Simulation summary

At the r²SCAN level, the Al5Re3Sm4 (0 1 0) surface (space group C222_1, #20) shows a surface energy σ of 1.39 J/m2. According to r²SCAN, the PdNi6Si (0 0 1) surface (space group P4/mmm, #123) has a surface energy σ of 2.10 J/m2. According to r²SCAN, the CaCdBeSO4F4 (1 0 0) surface (space group Amm2, #38) has a surface energy σ of 0.44 J/m2. According to r²SCAN, the (001) surface of beta-Ca2SiO4 (space group P21/c) has a surface energy σ of 0.98 J/m2. According to r²SCAN, the ZrCu2CaO4 (1 1 0) surface (space group Pbcm, #57) has a surface energy σ of 0.78 J/m2. According to r²SCAN, the Be7Co4Ta3B (2 1 0) surface (space group Fm-3m, #225) (without spin polarization) has a surface energy σ of 3.08 J/m2. At the r²SCAN level, the Cu2AgPS4 (0 1 0) surface (space group Pmn2_1, #31) shows a surface energy σ of 0.21 J/m2. At the r²SCAN level, the Ga2CoSc5 (1 0 0) surface (space group Pbam, #55) shows a surface energy σ of 1.27 J/m2. According to r²SCAN, the Pt4Co5Ge (2 1 1) surface (space group P4/m, #83) has a surface energy σ of 1.57 J/m2. According to r²SCAN, the Cu27Se16 (1 0 -1) surface (space group Pm, #6) (remark: perhaps lowered by a distortion) has a surface energy σ of 0.24 J/m2. At the r²SCAN level, the AlScN2 (11-20) surface (space group P3m1, #156) shows a surface energy σ of 1.98 J/m2. At the r²SCAN level, the Mg6GeO8 (1 0 0) surface (space group Fm-3m, #225) shows a surface energy σ of 1.06 J/m2. At the r²SCAN level, the VTa2C3 (1 0 -1) surface (space group C2/m, #12) shows a surface energy σ of 1.62 J/m2. At the r²SCAN level, the YKCs2H6 (1 1 0) surface (space group P4/mmm, #123) shows a surface energy σ of 0.21 J/m2. At the r²SCAN+rVV10 level, the Cd3K2Te4 (3 1 0) surface (space group C2/c, #15) shows a surface energy σ of 0.36 J/m2. According to r²SCAN, the Ta3Hf2Cd4Mg4La3O24 (0 1 1) surface (space group P1, #1) has a surface energy σ of 1.31 J/m2. According to r²SCAN+rVV10, the BiPd2 (0001) surface (space group P6_3/mmc, #194) has a surface energy σ of 0.96 J/m2. At the r²SCAN+rVV10 level, the GaIr2Ta2Sb (1 0 1) surface (space group I-42d, #122) (remark: may be polar) shows a surface energy σ of 2.65 J/m2. According to r²SCAN, the CeGe7O16 (1 0 -2) surface (space group C2, #5) has a surface energy σ of 1.05 J/m2. According to r²SCAN, the (10-1) surface of Ba2Pd3PtTl2In2 (space group Pm) has a surface energy σ of 0.74 J/m2. According to r²SCAN, the La3AsS3 (01-12) surface (space group R3c, #161) has a surface energy σ of 0.82 J/m2. According to r²SCAN, the ZnBiO3 (10-14) surface (space group R3, #146) has a surface energy σ of 0.59 J/m2. According to r²SCAN, the Be2Si2C3 (1 0 3) surface (space group P4_2/nmc, #137) has a surface energy σ of 2.48 J/m2. According to r²SCAN+rVV10, the (111) surface of LiSr2CuAs2 (space group Pmmn) has a surface energy σ of 0.85 J/m2. According to r²SCAN, the Ta2FeN3 (10-12) surface (space group P6_3/mmc, #194) has a surface energy σ of 2.31 J/m2. According to r²SCAN+rVV10, the (112) surface of Na3Ba4AgTe4F4 (space group P-42m) has a surface energy σ of 0.47 J/m2. At the r²SCAN level, the (10-12) surface of LiNiSn (space group P63/mmc) (no spin) shows a surface energy σ of 0.88 J/m2. At the r²SCAN level, the AgSr2O3 (1 1 0) surface (space group Immm, #71) shows a surface energy σ of 0.66 J/m2. According to r²SCAN, the Cu3Gd11CeSrO24 (0 0 1) surface (space group P-1, #2) (remark: may be polar) has a surface energy σ of 1.04 J/m2. At the r²SCAN level, the Ti8Si16O47Se (1 0 0) surface (space group P1, #1) shows a surface energy σ of 0.69 J/m2. According to PBEsol, the (11-2) surface of Ti2Ir3Zn (space group C2/m) has a surface energy σ of 2.22 J/m2. According to r²SCAN, the (112) surface of TiTa3Si2 (space group F222) has a surface energy σ of 2.78 J/m2.